tetragonal BiGaPt5 in No. 123 / r²SCAN / states at the Fermi level: 0.31 per eV per atom
trigonal Ag2Ba3Pd2Zn4 in No. 164 / r²SCAN / states at the Fermi level: 0.34 per eV per atom
monoclinic Nb4W3 in No. 8 / r²SCAN / states at the Fermi level: 0.75 per eV per atom
tetragonal FeLaSc2 in No. 123 / r²SCAN / states at the Fermi level: 1.29 per eV per atom
orthorhombic Ir2RhW in No. 38 / r²SCAN / states at the Fermi level: 0.59 per eV per atom
orthorhombic Pd6Pr3Sb5 in No. 59 / r²SCAN / states at the Fermi level: 0.43 per eV per atom
tetragonal Ge4MnPt3Y2 in No. 115 / r²SCAN / states at the Fermi level: 0.28 per eV per atom
HfAu8Zn2 in C2/m / r²SCAN / states at the Fermi level: 0.28 per eV per atom
monoclinic CoNbTi3 in No. 12 / r²SCAN / states at the Fermi level: 1.00 per eV per atom
monoclinic Au2Bi4Rh in No. 12 / r2SCAN+rVV10 / states at the Fermi level: 0.48 per eV per atom
orthorhombic Cu3PtSr4 in No. 25 / r²SCAN / states at the Fermi level: 0.44 per eV per atom
Ag2Au3In in Cmmm / r²SCAN / states at the Fermi level: 0.30 per eV per atom
tetragonal B2CrRu5Sc2 in No. 127 / r²SCAN / states at the Fermi level: 0.61 per eV per atom
hexagonal BaGe2Ni4Sr in No. 187 / r²SCAN / states at the Fermi level: 0.63 per eV per atom
Y2SbSe in Pmmn / r2SCAN+rVV10 / states at the Fermi level: 0.33 per eV per atom
tetragonal MoRu2Si in No. 123 / r²SCAN / states at the Fermi level: 0.52 per eV per atom
tetragonal C4ScTaTi2 in No. 139 / r²SCAN / states at the Fermi level: 0.13 per eV per atom
orthorhombic AlCrW2 in No. 71 / r²SCAN / states at the Fermi level: 0.26 per eV per atom
orthorhombic Co2MnSc6 in No. 71 / r²SCAN / states at the Fermi level: 0.90 per eV per atom
rhombohedral Cu4GaP10 in No. 160 / r²SCAN / states at the Fermi level: 0.29 per eV per atom
monoclinic Hf2NiPd in No. 12 / r²SCAN / states at the Fermi level: 0.53 per eV per atom
monoclinic Ag3Ca2Zn2 in No. 12 / r²SCAN / states at the Fermi level: 0.40 per eV per atom
tetragonal GaIr4Nb5 in No. 123 / r²SCAN / states at the Fermi level: 0.77 per eV per atom
orthorhombic Pt2RhV in No. 40 / r²SCAN / states at the Fermi level: 0.76 per eV per atom